1. tetragonal (P42/nmc) HfO2 with La on 12.5% of the cation sites and compensating vacancies on 3.12% of the O sites, with the dopants filling adjacent cation planes in turn, normal to the polar phase's b axis, stress-free, Hf28La4O62 cell: HSE06 on r2SCAN+rVV10 geometries (remark: the same calculation in r2SCAN+rVV10 missed its lab check; the tetragonal cell is distorted, and is tetragonal only on average) energy relative to the polar Pca21 phase -9.1 meV per formula unit
2. orthorhombic antipolar Hf<sub>0.75</sub>Zr<sub>0.25</sub>O<sub>2</sub> (space group No. 61, Pbca) containing aluminum on 12.5% of its cation sites and charge-balancing oxygen vacancies on 3.12% of its O sites, cell and ions relaxed to zero stress, single Hf<sub>21</sub>Zr<sub>7</sub>Al<sub>4</sub>O<sub>62</sub> SQS cell: r2SCAN (remark: not checked against measurements) energy relative to the polar Pca21 phase 7.0 meV per formula unit
3. charge-compensated Mg-doped Hf<sub>0.75</sub>Zr<sub>0.25</sub>O<sub>2</sub>, space group Pbcn (No. 60), 3.12% cation-site doping, 1.56% of O sites vacant, cell and ions relaxed to zero stress, single Hf<sub>23</sub>Zr<sub>8</sub>MgO<sub>63</sub> SQS cell: HSE06 on r2SCAN+rVV10 geometries (remark: not checked against measurements) energy relative to the polar Pca21 phase 22.9 meV per formula unit
4. tetragonal (P42/nmc) Hf0.75Zr0.25O2 with Si on 6.25% of the cation sites, stress-free, one quasi-random Hf23Zr7Si2O64 cell: HSE06 on r2SCAN+rVV10 geometries (remark: the same calculation in r2SCAN+rVV10 missed its lab check; the tetragonal cell is distorted, and is tetragonal only on average) energy relative to the polar Pca21 phase -19.4 meV per formula unit
5. antipolar orthorhombic (Pbca) ZrO2 with Sr on 3.12% of the cation sites and Ta on 6.25% of the cation sites, stress-free, one quasi-random Zr29Ta2SrO64 cell: HSE06 on r2SCAN+rVV10 geometries (remark: not checked against measurements) energy relative to the polar Pca21 phase -7.8 meV per formula unit
6. tetragonal P42/nmc ZrO<sub>2</sub> with Sc substituting 6.25% of the cation sites and Cl substituting 3.12% of the anion sites, cell and ions relaxed to zero stress, single Zr<sub>30</sub>Sc<sub>2</sub>O<sub>62</sub>Cl<sub>2</sub> SQS cell: PBEsol (remark: the same calculation in r2SCAN+rVV10 missed its lab check; the tetragonal cell is distorted, and is tetragonal only on average) energy relative to the polar Pca21 phase 28.9 meV per formula unit
7. Sc/W co-doped tetragonal ZrO<sub>2</sub> (P42/nmc) with 12.5% Sc and 6.25% W on the cation sites, cell and ions relaxed to zero stress, single Zr<sub>26</sub>Sc<sub>4</sub>W<sub>2</sub>O<sub>64</sub> SQS cell: r2SCAN (remark: the same calculation in r2SCAN+rVV10 missed its lab check) energy relative to the polar Pca21 phase -1.6 meV per formula unit
8. monoclinic HfO<sub>2</sub>, space group P21/c, with Ba on 3.12% and W on 3.12% of cation sites, cell and ions relaxed to zero stress, single Hf<sub>30</sub>BaWO<sub>64</sub> SQS cell: r2SCAN+rVV10 (remark: not checked against measurements) energy relative to the polar Pca21 phase -32.0 meV per formula unit
9. monoclinic ZrO<sub>2</sub>, space group P21/c, with Zn on 3.12% and W on 3.12% of cation sites, cell and ions relaxed to zero stress, single Zr<sub>30</sub>ZnWO<sub>64</sub> SQS cell: r2SCAN+rVV10 (remark: not checked against measurements) energy relative to the polar Pca21 phase -31.3 meV per formula unit
10. non-polar orthorhombic (Pbcn) HfO2 with Al on 12.5% of the cation sites, Si on 6.25% of the cation sites and compensating vacancies on 3.12% of the O sites, stress-free, one quasi-random Hf26Al4Si2O62 cell: r2SCAN+rVV10 (remark: not checked against measurements) energy relative to the polar Pca21 phase -25.4 meV per formula unit
11. P21/c Hf<sub>0.5</sub>Zr<sub>0.5</sub>O<sub>2</sub> with 18.8% of the cations replaced by Cr, charge-balanced by O vacancies at 4.69% site concentration, cell and ions relaxed to zero stress, single Hf<sub>13</sub>Zr<sub>13</sub>Cr<sub>6</sub>O<sub>61</sub> SQS cell: r2SCAN (remark: not checked against measurements) energy relative to the polar Pca21 phase -35.9 meV per formula unit
12. non-polar orthorhombic (Pbcn) HfO2 with S on 3.12% of the anion sites, stress-free, Hf32O62S2 cell: r2SCAN (remark: not checked against measurements) energy relative to the polar Pca21 phase -13.9 meV per formula unit
13. P42/nmc tetragonal ZrO<sub>2</sub>, Ho on 18.8% of cation sites, compensating O vacancies on 4.69% of O sites, cell and ions relaxed to zero stress, single Zr<sub>26</sub>Ho<sub>6</sub>O<sub>61</sub> SQS cell: PBEsol (remark: the same calculation in r2SCAN+rVV10 missed its lab check; the polar phase is strongly distorted; a more distorted form of the stress-free polar phase is lower; nearer to cubic than to tetragonal) energy relative to the polar Pca21 phase -68.0 meV per formula unit
14. Ge/Sn co-doped tetragonal ZrO<sub>2</sub> (P42/nmc) with 3.12% Ge and 3.12% Sn on the cation sites, cell and ions relaxed to zero stress, single Zr<sub>30</sub>GeSnO<sub>64</sub> SQS cell: LDA (remark: the same calculation in r2SCAN+rVV10 missed its lab check) energy relative to the polar Pca21 phase -15.9 meV per formula unit
15. P42/nmc tetragonal HfO<sub>2</sub>, Eu on 6.25% of cation sites, compensating O vacancies on 1.56% of O sites, cell and ions relaxed to zero stress, single Hf<sub>30</sub>Eu<sub>2</sub>O<sub>63</sub> SQS cell: LDA (remark: the same calculation in r2SCAN+rVV10 missed its lab check; the tetragonal cell is distorted, and is tetragonal only on average) energy relative to the polar Pca21 phase 19.7 meV per formula unit
16. P42/nmc tetragonal Hf<sub>0.25</sub>Zr<sub>0.75</sub>O<sub>2</sub>, Ga on 6.25% of cation sites, compensating O vacancies on 1.56% of O sites, cell and ions relaxed to zero stress, single Zr<sub>23</sub>Hf<sub>7</sub>Ga<sub>2</sub>O<sub>63</sub> SQS cell: r2SCAN (remark: the same calculation in r2SCAN+rVV10 missed its lab check) energy relative to the polar Pca21 phase 6.3 meV per formula unit